Simulation summary

compound; symmetry; method; remark; result
Y₂CuP; Amm2, No. 38; r²SCAN; -; "field gradient Vzz (Cu) -2.52 ×10²¹ V/m²; field gradient's asymmetry (Cu) 0.41; quadrupole coupling size (Cu) 13.4 MHz; highest NQR line (Cu) 6.89 MHz; field gradient Vzz (P) -2.45 ×10²¹ V/m²; field gradient's asymmetry (P) 0.06"
La₂AsSe; R-3m, No. 166; r2SCAN+rVV10; metallic, and in good metals electrons carry most of the heat; "electronic thermal conductivity by Wiedemann Franz at 300 K (r2SCAN) 38 W/(m K); bulk over shear modulus 1.77; longitudinal sound speed 4.55 km/s; transverse sound speed 2.58 km/s; mean sound speed 2.87 km/s; Debye temperature 279 K; minimum lattice thermal conductivity 0.58 W/(m K)"
LaAsSe; Pnma, No. 62; r2SCAN+rVV10; -; "colour CIELAB (L*) 66; colour CIELAB (a*) 1; colour CIELAB (b*) -5; colour CIELAB (C*) 5"
Na₂LiPS₄; I-42m, No. 121; r²SCAN; -; volume 19.8 Å³/atom
Zr3Zn2Ga; Cmmm; r²SCAN; -; "interband ε2 (3 eV) 16; interband ε2 (5 eV) 9.0"
Hf2ON2; P1; r²SCAN; -; "gap slope with pressure -5.5 meV/GPa; calculated gap slope with log volume 1.24 eV; calculated least direct gap slope with log volume 0.88 eV; hydrostatic bulk modulus 225 GPa"
Sc₄Cr₂Si₃C₃; C2/c, No. 15; r²SCAN; -; "mean Bader charge (Sc) 1.62 e; mean Bader charge (Cr) 1.04 e; mean Bader charge (Si) -1.00 e; mean Bader charge (C) -1.85 e"
SrPbMn₂Cl₈; I-4m2, No. 119; r2SCAN+U+rVV10; -; Curie Weiss temperature -6.8 K
CaLaMg₂Sn₂; P-3m1, No. 164; r²SCAN; -; volume 27.0 Å³/atom
Y₃Ni₃Sb₄; I-43d, No. 220; r²SCAN; -; "nearest neighbours (Ni–Sb) 2.60 Å; nearest neighbours (Y–Ni) 2.90 Å"
Sr₃Ag₃Au; C2/m, No. 12; r²SCAN; -; "nearest neighbours (Ag–Au) 2.77 Å; nearest neighbours (Ag–Ag) 2.79 Å; nearest neighbours (Sr–Ag) 3.23 Å; nearest neighbours (Sr–Au) 3.27 Å"
SrCu₂BS₄; I-42m, No. 121; r²SCAN; -; "field gradient Vzz (Sr) 1.38 ×10²¹ V/m²; field gradient's asymmetry (Sr) 0.00; quadrupole coupling size (Sr) 10.2 MHz; highest NQR line (Sr) 1.69 MHz; field gradient Vzz (Cu) 1.01 ×10²¹ V/m²; field gradient's asymmetry (Cu) 0.00"
SrCaCuO₃; C2/m, No. 12; r2SCAN+U; -; "field gradient Vzz (Sr) -2.35 ×10²¹ V/m²; field gradient's asymmetry (Sr) 0.38; quadrupole coupling size (Sr) 17.3 MHz; highest NQR line (Sr) 2.85 MHz; field gradient Vzz (Ca) -0.77 ×10²¹ V/m²; field gradient's asymmetry (Ca) 0.41"
RbZrS₂F; P2₁/m, No. 11; r2SCAN+rVV10; -; electron effective mass 0.97 m_e
La₂H₂TeSe; P-3m1, No. 164; r2SCAN + SOC; -; "valence spin splitting 0.00 meV; valence spin splitting coefficient α 0.00 eV Å; conduction spin splitting 0.00 meV; conduction spin splitting coefficient α 0.00 eV Å"
Pu₂PON; P3m1, No. 156; HSE06; -; calculated band gap 0.11 eV